DFT results

Crystal	Symmetry	Case	Functional	Calculated direct band gap [eV]	experiment
ordered Sc0.5Ga0.5N	P4/mmm, #123	uniaxial strain ∥ [110]: +0.8%	HSE03	0.973	-
cubic diamond (C)	-	-	HSE06	7.031	smallest direct gap = 7.3 eV (diamond, Γ25'v to Γ15c)